DFT results

Within r2SCAN+rVV10, Ba6In2NF in Fm-3m is found to have an ε2 at 0.5 eV excluding the intraband (Drude) term of 28, an ε2 at 0.75 eV excluding the intraband (Drude) term of 11, an ε2 at 1 eV excluding the intraband (Drude) term of 9.5, an ε2 at 1.25 eV excluding the intraband (Drude) term of 9.5, an ε2 at 1.5 eV excluding the intraband (Drude) term of 10 and an ε2 at 2 eV excluding the intraband (Drude) term of 9.3. Within r2SCAN, ordered Sc₂PSe₀.₅S₀.₅ in I4̄m2, No. 119 is found to have an ε2 at 0.5 eV excluding the intraband (Drude) term of 12, an ε2 at 0.75 eV excluding the intraband (Drude) term of 14, an ε2 at 1 eV excluding the intraband (Drude) term of 5.1, an ε2 at 1.25 eV excluding the intraband (Drude) term of 2.7, an ε2 at 1.5 eV excluding the intraband (Drude) term of 1.9 and an ε2 at 2 eV excluding the intraband (Drude) term of 4.0. Within r2SCAN, Ti₂ON in P4/mmm, No. 123 is found to have an ε2 at 0.5 eV excluding the intraband (Drude) term of 110, an ε2 at 0.75 eV excluding the intraband (Drude) term of 39, an ε2 at 1 eV excluding the intraband (Drude) term of 21, an ε2 at 1.25 eV excluding the intraband (Drude) term of 12, an ε2 at 1.5 eV excluding the intraband (Drude) term of 7.7 and an ε2 at 2 eV excluding the intraband (Drude) term of 3.7. Within r2SCAN, Sr₂Al₂Ge₂P in C2/m, No. 12 is found to have an ε2 at 0.5 eV excluding the intraband (Drude) term of 5.3, an ε2 at 0.75 eV excluding the intraband (Drude) term of 5.5, an ε2 at 1 eV excluding the intraband (Drude) term of 7.3, an ε2 at 1.25 eV excluding the intraband (Drude) term of 9.1, an ε2 at 1.5 eV excluding the intraband (Drude) term of 13 and an ε2 at 2 eV excluding the intraband (Drude) term of 9.7. Sc₆Mg₂O in Fm3̄m, No. 225 was studied in r2SCAN, where its ε2 at 0.5 eV excluding the intraband (Drude) term equals 62, its ε2 at 0.75 eV excluding the intraband (Drude) term equals 47, its ε2 at 1 eV excluding the intraband (Drude) term equals 36, its ε2 at 1.25 eV excluding the intraband (Drude) term equals 22, its ε2 at 1.5 eV excluding the intraband (Drude) term equals 19 and its ε2 at 2 eV excluding the intraband (Drude) term equals 12. Nb4NiSi in P4/mcc was studied in r2SCAN, where its ε2 at 3 eV excluding the intraband (Drude) term equals 18 and its ε2 at 5 eV excluding the intraband (Drude) term equals 10. Au₂GaSn₈ in C2/m, No. 12 was studied in r2SCAN, where its ε2 at 0.5 eV excluding the intraband (Drude) term equals 164, its ε2 at 0.75 eV excluding the intraband (Drude) term equals 115, its ε2 at 1 eV excluding the intraband (Drude) term equals 83, its ε2 at 1.25 eV excluding the intraband (Drude) term equals 61, its ε2 at 1.5 eV excluding the intraband (Drude) term equals 38 and its ε2 at 2 eV excluding the intraband (Drude) term equals 19. Within r2SCAN, MoGa₄ in Im3̄m, No. 229 is found to have an ε2 at 0.5 eV excluding the intraband (Drude) term of 13, an ε2 at 0.75 eV excluding the intraband (Drude) term of 12, an ε2 at 1 eV excluding the intraband (Drude) term of 11, an ε2 at 1.25 eV excluding the intraband (Drude) term of 11, an ε2 at 1.5 eV excluding the intraband (Drude) term of 11 and an ε2 at 2 eV excluding the intraband (Drude) term of 13. Ca₂Ni₄GeP₃ in P4̄m2, No. 115 was studied in r2SCAN, where its ε2 at 0.5 eV excluding the intraband (Drude) term equals 53, its ε2 at 0.75 eV excluding the intraband (Drude) term equals 30, its ε2 at 1 eV excluding the intraband (Drude) term equals 24, its ε2 at 1.25 eV excluding the intraband (Drude) term equals 21, its ε2 at 1.5 eV excluding the intraband (Drude) term equals 13 and its ε2 at 2 eV excluding the intraband (Drude) term equals 10. SrMn₂Si₂ in I4/mmm, No. 139 was studied in r2SCAN, where its ε2 at 0.5 eV excluding the intraband (Drude) term equals 17, its ε2 at 0.75 eV excluding the intraband (Drude) term equals 10, its ε2 at 1 eV excluding the intraband (Drude) term equals 8.7, its ε2 at 1.25 eV excluding the intraband (Drude) term equals 9.8, its ε2 at 1.5 eV excluding the intraband (Drude) term equals 15 and its ε2 at 2 eV excluding the intraband (Drude) term equals 20. Within r2SCAN, Mg2Rh3Bi in P-3m1 is found to have an ε2 at 0.5 eV excluding the intraband (Drude) term of 28, an ε2 at 0.75 eV excluding the intraband (Drude) term of 42, an ε2 at 1 eV excluding the intraband (Drude) term of 36, an ε2 at 1.25 eV excluding the intraband (Drude) term of 24, an ε2 at 1.5 eV excluding the intraband (Drude) term of 21 and an ε2 at 2 eV excluding the intraband (Drude) term of 23. HfPd₂Zn₂ in C2/c, No. 15 was studied in r2SCAN, where its ε2 at 3 eV excluding the intraband (Drude) term equals 15 and its ε2 at 5 eV excluding the intraband (Drude) term equals 8.9.